Computed values

- hexagonal BCdLiO₃: DFT (r2SCAN) ε(0) 7.2
- F₆KRb₂Sc in I4/m, No. 87: DFT (r2SCAN) ε(0) 7.8
- KLaS₂ in R3̄m, No. 166: DFT (r2SCAN) ε(0) 12.0
- CsVO3 in Pbcm: DFT (r2SCAN) ε(0) 7.3